Br6KPaRb in #163; r2SCAN+rVV10; sizes of spin moments (with spin-orbit coupling, Pa) 0.90 μB; net spin moment (with spin-orbit coupling) 0.94 μB per formula unit
Ba4CaHf3O12 in #229; r2SCAN; sizes of spin moments (with spin-orbit coupling, O) 0.17 μB; net spin moment (with spin-orbit coupling) 1.99 μB per formula unit
AgNiO6Pu in #163; r2SCAN+U; sizes of spin moments (with spin-orbit coupling, Ag) 0.55 μB; sizes of spin moments (with spin-orbit coupling, Ni) 1.45 μB; sizes of spin moments (with spin-orbit coupling, Pu) 1.17 μB; net spin moment (with spin-orbit coupling) 0.86 μB per formula unit
Eu6IO12 in #148; r2SCAN; sizes of spin moments (with spin-orbit coupling, Eu) 6.02 μB; net spin moment (with spin-orbit coupling) 36.86 μB per formula unit
K3U2NpO9 in P-3m1; r2SCAN; sizes of spin moments (with spin-orbit coupling, U) 0.83 μB; sizes of spin moments (with spin-orbit coupling, Np) 1.67 μB
alpha-Na2NpO4; r2SCAN; sizes of spin moments (with spin-orbit coupling, Np) 0.83 μB
CaCuHg2F8 in P-1; r2SCAN; sizes of spin moments (with spin-orbit coupling, Cu) 0.76 μB; net spin moment (with spin-orbit coupling) 1.00 μB per formula unit
Ba3CuTa2O9 in C2/m; r2SCAN; sizes of spin moments (with spin-orbit coupling, Cu) 0.71 μB
CeFeW3O12 in P-1; r2SCAN+U; sizes of spin moments (with spin-orbit coupling, Ce) 0.91 μB; sizes of spin moments (with spin-orbit coupling, Fe) 3.96 μB; net spin moment (with spin-orbit coupling) 0.99 μB per formula unit
CeO8S2Tl in #166; r2SCAN+U; sizes of spin moments (with spin-orbit coupling, Ce) 0.96 μB; net spin moment (with spin-orbit coupling) 0.99 μB per formula unit
Cl9Cu2PuRb3 in #12; r2SCAN+rVV10; sizes of spin moments (with spin-orbit coupling, Cu) 0.26 μB; sizes of spin moments (with spin-orbit coupling, Pu) 4.27 μB; net spin moment (with spin-orbit coupling) 3.87 μB per formula unit
Rb2BiUTe4 in P2/m; r2SCAN+rVV10; sizes of spin moments (with spin-orbit coupling, U) 2.63 μB
Fr2UCl6 in P-3m1; r2SCAN+U; sizes of spin moments (with spin-orbit coupling, U) 1.77 μB; net spin moment (with spin-orbit coupling) 1.90 μB per formula unit
Fe6NiPt5 in #71; r2SCAN; sizes of spin moments (with spin-orbit coupling, Fe) 3.22 μB; sizes of spin moments (with spin-orbit coupling, Ni) 0.84 μB; sizes of spin moments (with spin-orbit coupling, Pt) 0.39 μB; net spin moment (with spin-orbit coupling) 21.28 μB per formula unit
Cl8MoRbTl2 in #10; r2SCAN+U+rVV10; sizes of spin moments (with spin-orbit coupling, Tl) 0.19 μB; sizes of spin moments (with spin-orbit coupling, Mo) 1.92 μB
Br4I2Rb2Tc in #12; r2SCAN+rVV10; sizes of spin moments (with spin-orbit coupling, Tc) 2.20 μB
Mn2Pt3Ti in #65; r2SCAN; sizes of spin moments (with spin-orbit coupling, Ti) 0.72 μB; net spin moment (with spin-orbit coupling) 1.25 μB per formula unit
MnRu2Ta in #225; r2SCAN; sizes of spin moments (with spin-orbit coupling, Mn) 3.82 μB; sizes of spin moments (with spin-orbit coupling, Ru) 0.25 μB
Fe3NiPt4 in #51; r2SCAN; sizes of spin moments (with spin-orbit coupling, Fe) 3.31 μB; sizes of spin moments (with spin-orbit coupling, Ni) 0.91 μB; sizes of spin moments (with spin-orbit coupling, Pt) 0.41 μB; net spin moment (with spin-orbit coupling) 12.00 μB per formula unit
CsPtS2 in #63; r2SCAN+rVV10; sizes of spin moments (with spin-orbit coupling, Pt) 0.21 μB; sizes of spin moments (with spin-orbit coupling, S) 0.11 μB
CaFeCmO4 in #36; r2SCAN+U; sizes of spin moments (with spin-orbit coupling, Fe) 3.87 μB; sizes of spin moments (with spin-orbit coupling, Cm) 6.08 μB
V2RhPtH in P4/mmm; r2SCAN; sizes of spin moments (with spin-orbit coupling, V) 0.74 μB
MnSb2O6Te in C2/c; r2SCAN+U; sizes of spin moments (with spin-orbit coupling, Mn) 4.11 μB
AgF6Pt in #12; r2SCAN; sizes of spin moments (with spin-orbit coupling, Ag) 0.45 μB